Computed values

Q: What does r2SCAN+rVV10 give for α-AgF2 in Pbca?
A: The density is 5.94 g/cm³ and the cohesive energy is 2.99 eV/atom.
In experiments on it, the density is 5.942 g/cm³ (orthorhombic).

Task: estimate the r2SCAN result for Ta3TcS6 in #193 (nonmagnetic calculation).
Answer: density 7.69 g/cm³, cohesive energy 5.72 eV/atom and states at Fermi level 0.544 per eV per atom

Task: estimate the B3LYP result for PrCu16Zn7AlGe7S32 in #8.
Answer: density 4.09 g/cm³ and energy above competing phases 22 meV/atom

Task: estimate the r2SCAN result for AgW4N6 in Pmm2.
Answer: density 11.37 g/cm³, energy above competing phases 239 meV/atom, cohesive energy 6.04 eV/atom and states at Fermi level 0.24 per eV per atom

Q: What does r2SCAN give for Nb2WRe5N12 in #38?
A: The density is 11.03 g/cm³, the cohesive energy is 6.18 eV/atom and the states at Fermi level is 0.338 per eV per atom.

Task: estimate the r2SCAN result for L12 PtAu3 in #221.
Answer: density 19.30 g/cm³, energy above competing phases 30 meV/atom, cohesive energy 3.96 eV/atom and states at Fermi level 0.40 per eV per atom

Q: What does r2SCAN+rVV10 give for Cs6KBi3F20 in #42?
A: The density is 4.61 g/cm³, the energy above competing phases is 57 meV/atom and the cohesive energy is 3.66 eV/atom.

Q: What does r2SCAN+rVV10 give for rhombohedral RbGeI3?
A: The density is 4.34 g/cm³, the energy above competing phases is 33 meV/atom and the cohesive energy is 2.71 eV/atom.

Q: What does r2SCAN give for NbSb in #85?
A: The density is 8.28 g/cm³, the energy above competing phases is 85 meV/atom, the cohesive energy is 4.76 eV/atom and the states at Fermi level is 0.52 per eV per atom.

Task: estimate the r2SCAN result for Mg3Ga2W4O18 in #150 (nonmagnetic calculation).
Answer: density 6.98 g/cm³ and cohesive energy 5.86 eV/atom

Q: What does r2SCAN+D4 give for GaMoTe3 in #143?
A: The density is 6.32 g/cm³ and the energy above competing phases is 13 meV/atom.

Q: What does r2SCAN give for MgB2C in Cmcm?
A: The density is 2.54 g/cm³, the cohesive energy is 5.51 eV/atom and the states at Fermi level is 0.054 per eV per atom.